First-principles data

r2SCAN+rVV10 gives NaPF6 [P6322] a magnetic moment per atom of 0.00 μB per atom.
r²SCAN gives RbLiSe [P4/nmm] a magnetic moment per atom of 0.00 μB per atom.
r²SCAN gives TlNbO4 [P2/c] a magnetic moment per atom of 0.00 μB per atom.
r²SCAN gives Na2BaSn [Pmmn] a magnetic moment per atom of 0.00 μB per atom.